| compound | space group | system | functional | remark | result |
|---|---|---|---|---|---|
| K3Ba6Bi2SbO3 | C2/m | - | r²SCAN | - | hole mass (harmonic mean over directions) 0.204 m_e |
| gallium(III) sulfide | I4_1md, #109 | -1% strain applied along the [001] axis | mBJ | - | hole mass (harmonic mean over directions) 0.920 m_e |
| Na2ScPSe2S2 | P2/m, #10 | - | r²SCAN | - | hole mass (harmonic mean over directions) 0.368 m_e |
| C18H12N4 | P-1, #2 | 1.5 GPa | r2SCAN+D3(BJ)-ATM | doubtful | hole mass (harmonic mean over directions) 0.594 m_e |
| GaAl3B2N6 | P3m1, #156 | - | WC | - | hole mass (harmonic mean over directions) 0.804 m_e |
| LiAg2BiCl6 | R3, #146 | - | r2SCAN-L | doubtful | hole mass (harmonic mean over directions) 2.499 m_e |
| Sr2SH2 | I4/mmm, #139 | - | PBEsol | doubtful | hole mass (harmonic mean over directions) 1.272 m_e |
| Na2HI | P4/mmm, #123 | - | PBEsol | - | hole mass (harmonic mean over directions) 1.180 m_e; shear modulus (Hill average) 10.31 GPa; Young's modulus (Hill average) 25.82 GPa; elastic constant C11 32.72 GPa; elastic constant C12 13.29 GPa |
| Ag2ZnSiO4 | C2/m | - | GAM | - | hole mass (harmonic mean over directions) 1.379 m_e |
| MgZnO2 | I-42d | +0.75% biaxial strain in the (001) plane | LDA | - | hole mass (harmonic mean over directions) 0.945 m_e; energy relative to the unstrained cell 0.346 meV/atom; mean in-plane stress, positive in tension 0.621 GPa |
| LaLuSe3 | Pnma, #62 | - | r²SCAN | - | hole mass (harmonic mean over directions) 0.423 m_e |
| Sr4Hf3O10 | I4/mmm, #139 | 10 GPa | rSCAN | - | hole mass (harmonic mean over directions) 1.331 m_e |
| HfSn2S5Se | Cm | at 1.5 GPa | rev-vdW-DF2 | - | hole mass (harmonic mean over directions) 0.504 m_e |
| K2ZnS2 | Ibam, #72 | - | PBEsol | - | hole mass (harmonic mean over directions) 1.307 m_e |
| C8H4I2O2 | C2/c, #15 | - | r2SCAN+D3(BJ)-ATM | doubtful | hole mass (harmonic mean over directions) 4.597 m_e |
| Cs2Rb2HgSb2 | R-3m, #166 | - | LDA | - | hole mass (harmonic mean over directions) 0.941 m_e; shear modulus (Hill average) 5.23 GPa; Young's modulus (Hill average) 14.17 GPa; elastic constant C11 23.90 GPa; elastic constant C12 10.61 GPa |
| Na2TlInBr4 | P-1, #2 | - | PBEsol | - | hole mass (harmonic mean over directions) 0.225 m_e; energy relative to the P2/m order with 46% unlike pairs 12.54 meV/atom |
| ordered AlAs0.8Sb0.2 | I-4, #82 | +1.5% strain applied along the [001] axis | PBEsol | - | hole mass (harmonic mean over directions) 0.225 m_e; energy relative to the unstrained cell 1.129 meV/atom; uniaxial stress, positive in tension 1.040 GPa |
| BeMg2Zn2SeTe4 | Cm | - | optPBE-vdW | - | hole mass (harmonic mean over directions) 0.356 m_e |
| PtN2 | Pa-3 | +0.5% uniaxial strain along [001] | HSE06 | doubtful | hole mass (harmonic mean over directions) 0.283 m_e |
| C14H8S2 | P2_1/c, #14 | cell parameters taken from C14H8Se2 | rVV10 | - | hole mass (harmonic mean over directions) 2.669 m_e; shear modulus (Hill average) 3.35 GPa; Young's modulus (Hill average) 8.80 GPa; Poisson's ratio (Hill average) 0.313 |
| Al6Se5S | P3m1, #156 | (0001)-plane biaxial strain: +3% | EV93 | - | hole mass (harmonic mean over directions) 0.660 m_e |
| gallium dibromide | Cm, #8 | cell parameters taken from GaI2 | mTASK | - | hole mass (harmonic mean over directions) 2.328 m_e |
| cesium sodium indium chloride | Fm-3m, #225 | - | PBEsol+U+D3(BJ) | doubtful | hole mass (harmonic mean over directions) 1.460 m_e |